Simulation summary

Crystal	Symmetry	System	Functional	Remark	Result
ordered In₀.₇₅Al₀.₁₂₅Ga₀.₁₂₅N	Cm	-	GGA-PBE	-	mean separation ⟨d⟩ between gallium and its 4 closest neighbors 2.019 Å; mean separation ⟨d⟩ between aluminum and its 4 closest neighbors 1.958 Å
ordered Ge₀.₅Si₀.₅S₂	I4̄	P substituting for S, site fraction 1/20	GGA-PBEsol	-	substitutional energy 1.96 eV
TaSnSe4	P2/m	-	DFT-LDA	doubtful: the cell's symmetry or starting geometry may have kept it from a lower structure	electronic density of states near the Fermi level (within about 0.2 eV) 0.441 states/eV per atom
ordered Sn₁.₅Si₃.₅C	Cm	-	LAK	-	electronic density of states near the Fermi level (within about 0.4 eV) 0.214 states/eV per atom